Simulation summary

Q: What does B3PW91 give for rhombohedral MgZnPt2O6 (R3, No. 146)?
A: The energy relative to the composition-weighted average of MgPtO3 and ZnPtO3 in their R3c forms is 1.790 meV per atom.